First-principles data

At the transition-state theory on rev-vdW-DF2//r2SCAN+rVV10 (no better than guessing on published processes) level, the initial uptake of Hf(NO3)4 after the inhibitor aniline (100 Pa; a full layer wherever it stays) on clean W(110) compared with amorphous SiO2 with an OH density of 4.1 nm⁻² (at 10 Pa precursor) (remark: this method missed its lab check on sticking probabilities; first steps on ideal surfaces, not a film's selectivity; one patch of a glass that a learned potential made; the slab has a lower form; this approach missed its lab check on selectivity; uptake on W(110) is rough) shows a log10 of the uptake rate on W(110) over that on SiO2 (150 °C) of 4.7, a log10 of the uptake rate on W(110) over that on SiO2 (250 °C) of 5.0 and a log10 of the uptake rate on W(110) over that on SiO2 (350 °C) of 5.2.